crystal & system & functional & remark & transition-state energy (relative to the separated reactants) [eV] & activation barrier (from the adsorbed state) [eV] \\
\hline
amorphous SiO$_{2}$ surface with an OH density of 4.1 nm⁻² & reaction O-H* + MoO2Cl2 → O-MoO2Cl* + HCl at a full inhibitor layer of butyltrihydroxysilane (bound by Si(nBu)(OH)3 + H* → SiC4H11O2* + H2O; 2.8 per nm²), 1.45 nm² surface unit cell & optB88-vdW//r²SCAN+rVV10 & not checked against measurements; an unconfirmed saddle; one patch of a glass that a learned potential made; the slab has a lower form & 0.30 & 1.35 \\